ordered Ta0.5Nb0.5N(10-10) (P-3m1, trigonal), 5.0 Å thick by PBE (remark: doubtful: it includes the strain energy of another functional's geometry) => surface energy 2.08 J/m²
Ti4CN (I-4m2, tetragonal) by PET-OMAD-S (machine-learned potential) => volume 12.7 Å³ per atom
ordered In0.5GaAl0.5O3 (R3, rhombohedral), neutral In monovacancy (VIn), 40 atoms per supercell by PBE => mean outward shift of the defect site's first shell of neighbours 0.103 Å, largest shift of a host atom 0.371 Å
SrCa2F6 (I4/mmm), In substituting for Ca, 25% In by r2SCAN (remark: doubtful) => largest spin moment on one atom 0.283 μB
ordered Mg0.875Zn0.125S (Cmmm, orthorhombic), neutral Mg monovacancy (VMg) (site 2 of 4), 32 atoms per supercell by PBEsol (remark: doubtful: the moment doesn't fit the electron count, so bands are partly filled on this k-mesh) => net spin moment of the cell 1.155 μB, largest spin moment on one atom 0.098 μB
SnGe13Si2 (P3m1), P substituting for Ge (site 8 of 13), 1 in 39 by PET-OMat-S (machine-learned potential) => substitution energy -0.38 eV
CdPbTe2 (R-3m, rhombohedral), Sb substituting for Te (SbTe), on 1 of 14 sublattice sites by LDA (remark: doubtful: it includes the strain energy of another functional's geometry) => substitution energy 0.92 eV
ordered In0.25Ga0.5Al0.25P(010) (Cm, monoclinic), 9.8 Å thick by HSE06@PBE => calculated smallest direct gap 2.427 eV